First-principles data

With DFT-PBEsol, we obtain for a neutral lanthanum vacancy (V$_{\mathrm{La}}$) (next to 1 Ir) in La$_{5}$IrGa$_{2}$ (Pbam, no. 55) (32-atom cell) a DOS within ~0.4 eV of E$_{F}$ of 1.037 states/eV per atom. Calculations on neutral selenium on the tellurium site (Se$_{\mathrm{Te}}$) (site 2 of 4) in ordered HfS$_{0.25}$Se$_{0.75}$Te (Pm, no. 6) (24-atom cell) with rVV10 yield a DOS within ~0.4 eV of E$_{F}$ of 0.168 states/eV per atom. Calculations on Ta2CrRu (Fm-3m) with DFT-HSE06 yield a DOS within ~0.4 eV of E$_{F}$ of 0.180 states/eV per atom. Calculations on neutral hydrogen at an interstitial site (H$_{\mathrm{i}}$) in NbWIrO$_{9}$ (P3, no. 143) (36-atom cell) with GAM yield a DOS within ~0.4 eV of E$_{F}$ of 0.361 states/eV per atom.